Calculated properties

crystal, space group, system, method, remark, electronic density of states near the Fermi level (within about 0.4 eV) [states/eV per atom]
NbMo3S3Se5, Cm, "neutral Mo vacancy defect (Vac_{Mo}) (next to 2 S and 4 Se), 24-atom host supercell", LDA, -, 0.504
Ti3TaNb3C7, R3m, -, r²SCAN, -, 0.290
Yb3Cu4Si4, C2/m, "substitutional Al impurity at the Si site (Al_{Si}) (6-fold site), 1 in every 12 substituted", r²SCAN, doubtful: two programs disagree under PBEsol, 3.288
AuCu4In, F-43m, "substitutional Cd impurity at the In site (Cd_{In}), 1 in every 4 substituted", AM05, -, 0.338